Simulation summary

Within r2SCAN, TlAlO2 (#166) is found to have a shear modulus of 65 GPa and a Young's modulus of 168 GPa. Within r2SCAN+U, Cs3Cu2AlMo4O16 (#122) is found to have a shear modulus of 13 GPa and a Young's modulus of 34 GPa. Cd5Te4Se (#156) was studied in r2SCAN+rVV10, where its shear modulus equals 13 GPa and its Young's modulus equals 36 GPa. Experiment gives SrF2 (Fm-3m) a Young's modulus of 85 GPa (single crystal). Experiment gives SrF2 (fluorite, Fm-3m) a shear modulus of 34.6 GPa (single crystal). cotunnite strontium difluoride was studied in r2SCAN, where its shear modulus equals 30 GPa and its Young's modulus equals 78 GPa. Within r2SCAN, Sm3Co2Ge3 (#63) is found to have a shear modulus of 55 GPa and a Young's modulus of 138 GPa. Within r2SCAN, Cu3Se8 (#148) is found to have a shear modulus of 17 GPa and a Young's modulus of 45 GPa. Fe6GaSb3 (#123) was studied in r2SCAN, where its shear modulus equals 23 GPa and its Young's modulus equals 63 GPa. Within r2SCAN, Ca3AlO (#221) is found to have a shear modulus of 32 GPa and a Young's modulus of 80 GPa. Within r2SCAN+rVV10, AgTaS2 (P63mc) is found to have a shear modulus of 42 GPa and a Young's modulus of 112 GPa. Within r2SCAN+rVV10, SrSn2As2 (#166) is found to have a shear modulus of 35 GPa and a Young's modulus of 85 GPa. GaAlSb2 (#115) was studied in r2SCAN, where its shear modulus equals 33 GPa and its Young's modulus equals 83 GPa. K2Zn13Se14 (#115) was studied in r2SCAN+rVV10, where its shear modulus equals 27 GPa and its Young's modulus equals 70 GPa. Ba2HfZrN4 (#129) was studied in r2SCAN, where its shear modulus equals 44 GPa and its Young's modulus equals 116 GPa. Ge3SiO8 (#65) was studied in r2SCAN, where its shear modulus equals 165 GPa and its Young's modulus equals 410 GPa. Within r2SCAN+U, Nd14O20Se (#147) is found to have a shear modulus of 45 GPa and a Young's modulus of 121 GPa. Within r2SCAN, Hf2CuZnGe2 (#71) is found to have a shear modulus of 79 GPa and a Young's modulus of 198 GPa. Within r2SCAN+rVV10, Ag2SnCl4 (Fmm2) is found to have a shear modulus of 8 GPa and a Young's modulus of 22 GPa. Within r2SCAN, CaPoO3 (#62) is found to have a shear modulus of 40 GPa and a Young's modulus of 102 GPa. Ru3IrTe8 (P2/m) was studied in r2SCAN, where its shear modulus equals 65 GPa and its Young's modulus equals 165 GPa. Within PBEsol, Sc3Hf3Ru8Bi2 (#221) is found to have a shear modulus of 92 GPa and a Young's modulus of 238 GPa. Within r2SCAN, NiPt3 (R-3m) is found to have a shear modulus of 77 GPa and a Young's modulus of 208 GPa. mercury(II) metavanadate (#2) was studied in r2SCAN+rVV10, where its shear modulus equals 20 GPa and its Young's modulus equals 54 GPa. AlHfF7 (#14) was studied in r2SCAN, where its shear modulus equals 75 GPa and its Young's modulus equals 183 GPa. Ti4AlSn2N2 (#187) was studied in r2SCAN, where its shear modulus equals 82 GPa and its Young's modulus equals 204 GPa.